Simulation summary

r2SCAN-L gives PtFeBaO6 (P-31c) (non-spin-polarized) a density of states within about 0.4 eV of the Fermi energy of 0.770 states/eV per atom and a total energy with respect to the ferromagnetically initialised solution of 618.6 meV per Fe atom.